{"formula": "rhodium–mercury neutral-atom pair in isolation", "case": "head-on impact, CM-frame energies, lowest electronic state obtained", "xc": "scalar-relativistic Hartree-Fock", "remark": "not checked against measurements", "internuclear separation at closest approach for E = 1000 eV [Å]": 0.747, "internuclear separation at closest approach for E = 3000 eV [Å]": 0.548}
{"formula": "H-elimination step cyclo[CCH(O)CH2CH2CCHCH2CH2]* → cyclo[CCH(O)CH2CH2CCHCH2CH]* + H* on an Ir(111) slab", "xc": "rev-vdW-DF2", "remark": "this method missed its lab check", "energy barrier for the surface reaction from the adsorbed initial state [eV]": 0.16}
{"formula": "hydroxylated (-111) surface of monoclinic HfO2 with 2.3 terminal OH/nm², 2.3 bridging OH/nm² and 2.3 H2O/nm²", "case": "band of the wag of OH2 bonded to Hf (mixed with the rock of OH2 bonded to Hf; the higher in wavenumber of 2 such; 3 modes per cell), 1.3 nm² surface cell", "xc": "rev-vdW-DF2", "remark": "not checked against measurements", "integrated IR absorption intensity per cell, polarised along the surface normal [km/mol]": 190}
{"formula": "HfV2H4", "sg": "I4_1/a", "case": "r2SCAN-relaxed structure", "xc": "r²SCAN+SOC + Boltzmann transport with a constant relaxation time", "remark": "the same calculation in r2SCAN missed its lab check on Hall coefficients for a constant mean free path", "initial slope dρ_H/dB of the ordinary Hall resistivity for B ∥ a at 295 K (negative if electron-like) [×10⁻¹⁰ m³/C]": -0.031, "295 K low-field ordinary Hall coefficient (B along c, electrons negative, holes positive) [×10⁻¹⁰ m³/C]": -1.41, "orientationally averaged weak-field ordinary Hall coefficient at 295 K [×10⁻¹⁰ m³/C]": -0.491}
{"formula": "amorphous InGaZnO4 generated with a cooling rate of 3 K/ps", "case": "O atom (neighbours Ga at 1.83 Å (which has 3 O), Zn at 1.99 Å (4 O), In at 2.11 Å (5 O); 2.91 Å from the defect) at an O vacancy (charge +1; the missing O was bonded to 1 In, 1 Ga and 2 Zn; nearest metals Ga at 1.9 Å, Zn at 2.0 Å, Zn at 2.3 Å, In at 2.5 Å and Zn at 3.0 Å)", "xc": "HSE06 on r²SCAN geometries", "remark": "not checked against measurements; a learned potential made the glass; this form is never the stable one in HSE06", "¹⁷O a_iso [MHz]": -63.1, "oxygen-17 principal hyperfine parameter A of smallest magnitude [MHz]": -49.0, "¹⁷O hyperfine tensor eigenvalue of second-largest magnitude [MHz]": -49.7, "largest-magnitude principal value of the ¹⁷O hyperfine tensor [MHz]": -90.6}
{"formula": "clean AlN(10-10) surface", "case": "O atom (bonded to C, and to Al of the surface) of intact adsorbed acetylacetone (enol), adsorbate coverage of 1.08 per nm²", "xc": "HSE06 ΔSCF on r²SCAN+rVV10 geometries", "remark": "not checked against measurements; at best metastable, as a reacted form is lower", "O 1s CLS w.r.t. the C-bound O site of gas-phase H(acac) [eV]": -0.93}
{"formula": "β-silicon nitride", "sg": "P6_3/m", "case": "hydrogen–oxygen defect pair (H_i–O_i), μ_tot(q = -2) = 1 μB, μ_tot(q = -3) = 0 μB, q = -3 in a metastable atomic configuration", "xc": "DFT-r2SCAN", "remark": "one charge is never the lowest (negative U); the pair isn't bound at some charges; one charge would lose its carrier to a band; from an extrapolated curve; such barriers missed their lab check, and real ones can be far lower", "Marcus activation energy for electron capture by the defect in charge state -2 [eV]": 0.48, "classical hole trapping barrier from configuration-coordinate potential energy curves, defect charge -3 before capture [eV]": 2.02, "Marcus activation energy for hole capture by the defect in charge state -3 [eV]": 1.64}
{"formula": "aqueous reaction of water with the SiO2 model cluster Si(OH)3-OSiH3 that breaks the Si–O bond", "case": "associative reaction in pure water with 3 more waters included explicitly, alternative to the lowest route found", "xc": "ωB97M-V/C-PCM//B3LYP-D4", "remark": "this method missed its lab check", "effective activation Gibbs energy at 25 °C (maximum rise above the lowest preceding minimum, reactants included) [kJ/mol]": 92.6}
{"formula": "silver–cesium neutral-atom pair in isolation", "case": "lowest electronic state found, interaction energy divided by the bare nuclear Coulomb repulsion", "xc": "scalar-relativistic r²SCAN", "remark": "not checked against measurements", "V(r)/[Z₁Z₂e²/(4πε₀r)] at a separation of 2.4 Å": -2.26e-05, "V(r)/[Z₁Z₂e²/(4πε₀r)] at a separation of 2.6 Å": -7.36e-05}
{"formula": "amorphous In-Ga-Zn oxide (In:Ga:Zn = 2:1:1)", "case": "In atom (bonded to 5 O; 3.72 Å from the defect) at an O vacancy holding one H (charge +1; as H on metal; the missing O was bonded to 2 Ga and 1 Zn; nearest metals Ga at 1.8 Å, Zn at 1.9 Å, Ga at 2.6 Å, Ga at 2.7 Å and Ga at 3.7 Å)", "xc": "LAK on r²SCAN geometries", "remark": "such values missed their lab check, which had only other elements; a learned potential made the glass", "C_Q (e²qQ/h) of ¹¹⁵In [MHz]": 120}
{"formula": "gaseous Ir(Me-amd)(cod)⁻", "case": "doublet, anion of: (1,5-cyclooctadiene)(N,N'-dimethylacetamidinato)iridium", "xc": "ωB97X-D3(BJ)", "remark": "more diffuse functions might bind the anion more; the ion is at best metastable", "energy of zero-point vibrations [eV]": 8.488}
{"formula": "gas-phase reaction [CdMe2]2 → 2 CdMe2", "xc": "PBE0-D3(BJ)", "remark": "not checked against measurements; the dimer is a loose pair", "reaction enthalpy for dissociation at 298 K [kJ/mol]": 10.7, "reaction entropy change at 298 K, 1 bar [J/(mol K)]": 100}
{"formula": "the gas-phase dissociation Si2H5Cl → SiH2Cl + SiH3", "case": "parent molecule: chlorodisilane", "xc": "CCSD(T)//ωB97X-D3(BJ)", "remark": "not checked against measurements", "0 K bond dissociation energy [eV]": 3.24}
{"formula": "Ti", "sg": "P63/mmc", "case": "interstitial S at the prismatic ⟨a⟩ edge dislocation, Burgers vector 1/3⟨11-20⟩, line along [0001], glide plane (1-100), one defect per 9.2 Å of line", "xc": "DFT-PBEsol", "shortest bond length of S at the dislocation core [Å]": 2.35, "q_Löwdin(S) at the dislocation core [e]": -0.14, "distance r from the core center, most stable site [Å]": 1.8, "ΔV/V (Voronoi) of its most favorable site in the clean core [%]": 3.4}
{"formula": "Pt2B", "sg": "P6_3/mmc", "xc": "r²SCAN+rVV10//rev-vdW-DF2", "remark": "not checked against measurements", "E_form [eV per atom]": -0.18}
{"formula": "clean (0001) surface of cobalt", "case": "reaction [C2H5O]* + HfCl4 → Cl* + [C2H5O]HfCl3 at a full inhibitor layer of ethanol (bound by EtOH → C2H5O* + ½ H2; 5.4 per nm²), less one molecule per cell,, surface cell area 1.47 nm²", "xc": "r²SCAN+rVV10", "remark": "not checked against measurements; the reference layer relaxed to a lower form; the top may be a constrained point on the way into the layer", "ETS relative to the separated reactants [eV]": -0.07}